DFT results

The (11-20) facet of hexagonal MoRu (No. 187) (8.2 Å thick layer) was studied in GGA-PBE, where its work function Φ equals 4.19 eV.

Within r2SCAN meta-GGA, a two-dimensional (2D) nanosheet of SnSeTe (remark: doubtful) is found to have a work function Φ of 5.04 eV.